Task: estimate the rev-vdW-DF2//r2SCAN+rVV10 result for the reaction OH(surface) + HBr(g) → Br(surface) + H2O(g) on hydroxylated bixbyite Y2O3(111), with 3.1 bridging OH per nm², after replacing 1.0 OH per nm² by Br (1.94 nm² cell) (remark: not checked against measurements).
Answer: mean ΔE_rxn from zero up to this coverage -1.08 eV and interval-averaged reaction energy (coverage from 0.5/nm² to the current coverage) -1.06 eV

Q: What does r2SCAN on HSE06 geometries give for the O_N-C_N complex in sinoite (Si₂N₂O) (charge +1, spin 1/2, about C1 symmetry, nucleus: N with 3 Si at 1.69 to 1.74 Å, 2.82 Å from the atom with the most spin) (remark: in a test radical the isotropic part was over 25% off the all-electron value)?
A: The isotropic part of the nitrogen-14 hyperfine tensor is 8.47 MHz and the ¹⁴N dipolar HFCC A_dip (A∥ = A_iso + 2A_dip) is 2.01 MHz.

Task: estimate the r²SCAN result for an O atom (bonded to 1 In, 1 Ga and 2 Zn; 3.05 Å from the defect) at an O vacancy holding one H (charge -1; as H on metal; the missing O was bonded to 2 In, 1 Ga and 1 Zn; nearest metals In at 2.0 Å, In at 2.2 Å, Zn at 2.5 Å, Ga at 3.0 Å and Zn at 3.1 Å) in amorphous In-Ga-Zn oxide (In:Ga:Zn = 2:1:3) (remark: not checked against measurements; a learned potential made the glass; metals trap two of the electrons, and in HSE06 such forms are almost never as stable as charge +1; without the cell's charged background, about 0.2 eV higher per unit of positive charge; with the core hole its sign may differ).
Answer: initial-state O 1s binding energy relative to the average for oxygen in the defect-free film 0.18 eV and initial-state O 1s core-level binding energy shift relative to the same atom in the defect-free structure 0.01 eV

Q: What does r2SCAN-D4//ωB97X-D3(BJ) give for the reaction of GeCl₂(OCH₃)₂ with CH₃OH to form GeCl(OCH₃)₃ and HCl in the gas phase?
A: The Δ_rH(298 K) is 24.2 kJ/mol.

Task: estimate the LAK on r2SCAN geometries result for an O atom (bonded to 1 In, 1 Ga and 2 Zn; 3.49 Å from the defect) at an O vacancy (charge 0; the missing O was bonded to 4 Zn; nearest metals Zn at 1.6 Å, Zn at 1.6 Å, Zn at 1.7 Å, Zn at 2.1 Å and Ga at 3.5 Å) in amorphous 5:1:6 indium-gallium-zinc oxide (remark: such values missed their lab check; a learned potential made the glass).
Answer: electric quadrupole coupling constant C_Q of the O-17 nucleus 1.96 MHz

Q: What does HSE give for an O vacancy near the interface of Hf0.5Zr0.5O2/SiO2 on Si(001) (0.1 Å into the amorphous Hf0.5Zr0.5O2 from interface 2, the first interface of SiO2 with Hf0.5Zr0.5O2) (remark: one site in one model; shallow levels aren't counted; the defect moves or rebonds away from this site; includes a wider rearrangement of the stack; a lower structure may be missing)?
A: The stable defect charge state q from VBM to CBM of Si is 2 e.

Task: estimate the DD-r2SCAN result for the point defect As_Ga in monoclinic Ga₂O₃ (on the Ga site with 6 O neighbours at a mean 2.00 Å, net spin 1 μB at charge +1 and 0 μB at charge 0, in a metastable form at charge +1) (remark: one charge is never the lowest (negative U); such values missed their lab check).
Answer: luminescence band width at 0 K for capture of an electron by the defect with charge +1 0.55 eV

Task: estimate the harmonic transition-state theory on rev-vdW-DF2 result for the reaction SiH₃N(CH₃)₂* → N(CH₃)₂* + SiH₃* on Si-terminated tetragonal WSi₂(112) precovered with 14.5 F per nm² (1.24 nm² cell) (remark: this method missed its lab check on clean surfaces' barriers; the layer has a lower arrangement that the search missed; the barrier may be too high, as the path starts above the reactants' lowest state; the surface itself rearranges; the layer rearranges into a higher form than its reference, and a lower one may exist; may include a further rebuilding of the surface; may be too fast, as any rise to the separated fragments isn't counted).
Answer: log10 of the reactive sticking coefficient at 300 °C, neglecting site blocking by the layer -23.4